| Formula | Space group | Case | Functional | Work function φ [eV] |
|---|---|---|---|---|
| YMgAu2 | Fm-3m | (331) surface | DFT-r2SCAN | 3.6 |
| Co-Pt compound CoPt | No. 51 | (101) face | DFT-r2SCAN | 4.6 |
| lutetium hafnium beryllium germanide (LuHf3Be4Ge4) | No. 42 | (110) face | DFT-r2SCAN | 4.3 |
| fluorite-type PtSn2 | - | (331) face | DFT-r2SCAN | 4.4 |
| Sc-Zr-Os compound ScZr4Os5 | No. 166 | (10-10) face | DFT-r2SCAN | 3.5 |
| Sc3Hf2TaB12 | P6/mmm | (30-34) surface | DFT-r2SCAN | 3.9 |
| iron nickel boride (Fe3Ni3B2) | No. 4 | (10-2) face | DFT-r2SCAN | 4.7 |
| Ta-Mo compound TaMo3 | No. 123 | (110) face | DFT-r2SCAN | 4.6 |
| Sc3SeS2 | P-3m1 | (01-12) surface | DFT-r2SCAN | 2.9 |
| yttrium molybdenum boride (YMoB4) | No. 55 | (211) face | r²SCAN+rVV10 | 4.1 |
| Ni-Ga compound NiGa2 | No. 225 | (111) face, spin polarization neglected | DFT-PBEsol | 4.3 |
| scandium germanide (ScGe2) | No. 63 | (021) face | DFT-r2SCAN | 4.7 |
| scandium tungsten carbide (ScW2C3) | No. 194 | (10-11) face | DFT-PBEsol | 4.1 |
| Ta-Pd-Pt compound TaPd2Pt | No. 139 | (001) face | DFT-r2SCAN | 4.2 |
| Sc3AsSe2 | No. 15 | (10-1) face | DFT-r2SCAN | 3.1 |
| 413 MAX phase AlTi4N3 | - | (10-12) face | DFT-r2SCAN | 3.3 |